First-principles data

Crystal & Symmetry & System & Functional & Result \\
\hline
Ti2Al3C4 & P63/mmc & +1% biaxial strain in the (11-20) plane, other dimensions held & PET-MAD-S 1.6 (machine-learned potential) & E(ε) − E(0) 2.702 meV per atom; mean biaxial stress (tension positive) 3.908 GPa \\
TiVO4 & Cmmm & -1% uniaxial strain along [001] & PW91 & density of states within about 0.2 eV of the Fermi energy 0.456 states/eV per atom; electron spin polarization in an energy window around E$_F$ 93.49 %; largest atomic spin magnetic moment 0.908 μB \\
delta-MoN & P63mc & -0.75% biaxial strain in the (0001) plane & r2SCAN & perpendicular strain ε$_⊥$ along the (0001) normal 0.451 % \\
LiAg$_2$H$_6$ & No. 150 & - & PBEsol & computed electronic band gap 0.00 eV \\